r²SCAN with independent particles and HSE06's gap, at long wavelengths gives trigonal ordered Mg<sub>0.125</sub>Zn<sub>0.875</sub>O [P3m1] (gap: HSE06, wavelength: 532, thickness: 500) a zero-frequency IPA refractive index n(0) of 1.89 and an IPA birefringence Δn(0) in the static limit of 0.007.

r²SCAN with independent particles and r²SCANh's gap, at long wavelengths gives monoclinic CdGa<sub>4</sub>As<sub>4</sub>S [Cm] (gap: own, wavelength: 589, thickness: 500) a zero-frequency IPA refractive index n(0) of 3.06 and an IPA birefringence Δn(0) in the static limit of 0.025.

r²SCAN+U with independent particles and HSE06's gap, at long wavelengths gives Ba8Mn8O21 [Pm] (gap: HSE06, wavelength: 589, thickness: 500) a zero-frequency IPA refractive index n(0) of 2.21 and an IPA birefringence Δn(0) in the static limit of 0.079.

r²SCAN+U with independent particles and r²SCAN+U's gap, at long wavelengths gives mullite-type Bi<sub>2</sub>Fe<sub>4</sub>O<sub>9</sub> (gap: own, wavelength: 700, thickness: 200) a zero-frequency IPA refractive index n(0) of 2.31 and an IPA birefringence Δn(0) in the static limit of 0.058.